Simulation summary

## amorphous InGaZnO4, O atom (bonded to 1 Ga and 3 Zn; 2.88 Å from the defect) at an O vacancy holding one H (charge +1; as H on metal; the missing O was bonded to 1 In, 1 Ga and 2 Zn; nearest metals Ga at 2.0 Å, Zn at 2.2 Å, Zn at 2.4 Å, In at 3.0 Å and Ga at 3.1 Å)
HSE06 on r2SCAN geometries results
remark: such values missed their lab check; a learned potential made the glass
¹⁷O quadrupole coupling constant (C_Q): 1.53 MHz